When a (001)-oriented surface of Mn2GaAl3B2 (#59) (slab: large) is calculated with r²SCAN, the r²SCAN ΔE_ads(H) is 0.09 eV, the r²SCAN ΔE_ads(N) is -1.27 eV and the r2SCAN adsorption energy of H relative to that of N is 1.36 eV.
When a (331)-oriented surface of TiTa2Si6 (#63) is calculated with r²SCAN, the r²SCAN ΔE_ads(H) is -0.26 eV.
When a (111)-oriented surface of NiAu3Al8 (#221) (slab: large) is calculated with r²SCAN, the r²SCAN ΔE_ads(H) is -0.48 eV, the r²SCAN adsorption energy of CO is -1.38 eV and the r²SCAN adsorption energy difference ΔE_H − ΔE_CO is 0.91 eV.
When a (0001)-oriented surface of Ga6Al10B (#160) (slab: large) is calculated with r²SCAN, the r²SCAN ΔE_ads(H) is -0.37 eV, the r²SCAN ΔE_ads(N) is -1.60 eV and the r2SCAN adsorption energy of H relative to that of N is 1.22 eV.
When the (10-1) surface of CrHfNb10Te16 (Pm) (slab: large) is calculated with r²SCAN, the r²SCAN ΔE_ads(H) is -0.78 eV, the r²SCAN ΔE_ads(N) is -1.19 eV and the r2SCAN adsorption energy of H relative to that of N is 0.40 eV.
When the (001) surface of Ni2RhAu2Zn3Ga (I4mm) (slab: large) is calculated with r²SCAN, the r²SCAN ΔE_ads(H) is 0.01 eV, the r²SCAN ΔE_ads(O) is 2.38 eV and the r2SCAN adsorption energy of H relative to that of O is -2.37 eV.
When a (10-14)-oriented surface of beta-MoB2 (slab: large) is calculated with r²SCAN, the r²SCAN ΔE_ads(H) is -0.90 eV, the r²SCAN ΔE_ads(S) is -2.07 eV and the r2SCAN adsorption energy of H relative to that of S is 1.18 eV.
We ran r²SCAN on a (110)-oriented surface of YCu3O4 (#223) and found that its r²SCAN ΔE_ads(H) is -1.50 eV, its r²SCAN adsorption energy of CH3 is -0.27 eV and its r²SCAN adsorption energy difference ΔE_H − ΔE_CH3 is -1.23 eV.
We ran r²SCAN on a (110)-oriented surface of HfTiC2 (#123) (slab: large) and found that its r²SCAN ΔE_ads(H) is -0.57 eV, its r²SCAN adsorption energy of OH is -0.19 eV and its r²SCAN adsorption energy difference ΔE_H − ΔE_OH is -0.38 eV.
We ran r²SCAN on a (001)-oriented surface of Pd3Cu2Au10 (#8) (slab: large) and found that its r²SCAN ΔE_ads(H) is -0.04 eV, its r²SCAN ΔE_ads(O) is 1.71 eV and its r2SCAN adsorption energy of H relative to that of O is -1.75 eV.
When a (111)-oriented surface of Ni2B (#225) is calculated with r²SCAN, the r²SCAN ΔE_ads(H) is 0.00 eV, the r²SCAN adsorption energy of CH3 is 1.01 eV and the r²SCAN adsorption energy difference ΔE_H − ΔE_CH3 is -1.01 eV.
When a (010)-oriented surface of Ni3SnGe2 (#71) (slab: large) is calculated with r²SCAN, the r²SCAN ΔE_ads(H) is -0.48 eV, the r²SCAN ΔE_ads(Cl) is -0.88 eV and the r2SCAN adsorption energy of H relative to that of Cl is 0.39 eV.
We ran r²SCAN on a (021)-oriented surface of NaNb2O5 (#63) (slab: large) and found that its r²SCAN ΔE_ads(H) is -0.38 eV.
We ran r²SCAN on a (001)-oriented surface of Pd5Hg2Sb (#123) (slab: large) and found that its r²SCAN ΔE_ads(H) is -0.25 eV, its r²SCAN ΔE_ads(S) is -0.50 eV and its r2SCAN adsorption energy of H relative to that of S is 0.25 eV.
When the (001) surface of WPt10Au4 (C2/m) (slab: large) is calculated with r²SCAN, the r²SCAN ΔE_ads(H) is -0.51 eV, the r²SCAN adsorption energy of OOH is 3.90 eV and the r²SCAN adsorption energy difference ΔE_H − ΔE_OOH is -4.42 eV.
When a (0001)-oriented surface of Ni8Zn3Ga3Sn10 (#160) (slab: large) is calculated with r²SCAN, the r²SCAN ΔE_ads(H) is -0.06 eV, the r²SCAN adsorption energy of CO is -1.01 eV and the r²SCAN adsorption energy difference ΔE_H − ΔE_CO is 0.95 eV.
When a (111)-oriented surface of ScNi3Cu2 (#198) is calculated with r²SCAN, the r²SCAN ΔE_ads(H) is -0.77 eV, the r²SCAN ΔE_ads(N) is -0.79 eV and the r2SCAN adsorption energy of H relative to that of N is 0.02 eV.
When a (001)-oriented surface of Ti3AlGeSi4 (#141) is calculated with r²SCAN, the r²SCAN ΔE_ads(H) is -0.27 eV.
When the (10-14) surface of TiTaC2 (R-3m) (slab: large) is calculated with r²SCAN, the r²SCAN ΔE_ads(H) is 0.13 eV, the r²SCAN ΔE_ads(Cl) is -1.08 eV and the r2SCAN adsorption energy of H relative to that of Cl is 1.21 eV.
We ran r²SCAN on a (131)-oriented surface of Ni5CuB6 (#38) (slab: large) and found that its r²SCAN ΔE_ads(H) is -0.49 eV, its r²SCAN ΔE_ads(Cl) is -0.97 eV and its r2SCAN adsorption energy of H relative to that of Cl is 0.47 eV.
We ran r²SCAN on NiAs-type PtSb (#194) (slab: large) and found that its r²SCAN ΔE_ads(H) is -0.06 eV.
We ran r²SCAN on a (100)-oriented surface of Mg3Mn2Ti5N10 (#11) and found that its r²SCAN ΔE_ads(H) is -0.03 eV, its r²SCAN adsorption energy of OH is -0.02 eV and its r²SCAN adsorption energy difference ΔE_H − ΔE_OH is -0.01 eV.
When a (010)-oriented surface of Hf3Os2AuIn (#65) (slab: large) is calculated with r²SCAN, the r²SCAN ΔE_ads(H) is -0.18 eV.
When the (110) surface of Ti2TaC3 (P4/nmm) (slab: large) is calculated with r²SCAN, the r²SCAN ΔE_ads(H) is -0.36 eV.